DFT results

According to r2SCAN with semicore states, an O atom (bonded to 2 In and 2 Zn at 2.00 to 2.24 Å) in low-density amorphous InGaZnO₄ (4.75 g/cm³) (quenched structure 2, no defects) (remark: such values missed their lab check; a learned potential made the glass; the sign means little, as η is near 1) has a NQCC C_Q for ¹⁷O of 3.43 MHz.